Simulation summary

We ran HSEsol on Al2In2NSb3 [P3m1, #156] and found that its density of states within about 0.2 eV of the Fermi level is 0.103 states/eV per atom.